DFT results

* Sn3SeTe2 (space group P-3m1, trigonal), As-on-Se substitution (As_Se), under -0.75% of biaxial strain in the (0001) plane ({111} on the underlying cubic axes), 1 in 4: r2SCAN+rVV10 (remark: doubtful: it includes the strain energy of another functional's geometry) substitution energy 0.68 eV